Simulation summary

formula & system & method & remark & core-electron binding energy shift ΔCEBE of Ga 2p from the Ga mean in the defect-free film [eV] \\
\hline
InGaZnO4 (amorphous) & Ga atom (neighbours O at 1.82, 1.84, 1.84 and 1.87 Å; nearest metal Ga at 3.08 Å), sample 2, generated by quenching, no defect introduced & r2SCAN ΔSCF & not checked against measurements; a learned potential made the glass & -0.04 \\